First-principles data

When the (001) TiIrSi₂ surface [P2₁/m] (18.1 Å film) is calculated with DFT (r2SCAN), the mean nearest-neighbor separation is 2.422 Å, the film thickness t from the outermost nuclear positions is 17.40 Å and the minimum interatomic distance is 2.366 Å.
When the (11-20) surface of PdZn [R-3m] (7.1 Å film) is calculated with DFT-LDA, the mean nearest-neighbor separation is 2.519 Å, the film thickness t from the outermost nuclear positions is 5.560 Å and the minimum interatomic distance is 2.491 Å.
When the (010) calcium fluoride surface [Pnma] (7.1 Å film) is calculated with DFT (PBEsol), the mean nearest-neighbor separation is 2.240 Å, the film thickness t from the outermost nuclear positions is 6.088 Å and the minimum interatomic distance is 2.225 Å.
We ran DFT (PBEsol) on the (11-20) FePtNi surface [P3m1] (5.3 Å film) and found that its mean nearest-neighbor separation is 2.413 Å, its film thickness t from the outermost nuclear positions is 3.989 Å and its minimum interatomic distance is 2.341 Å.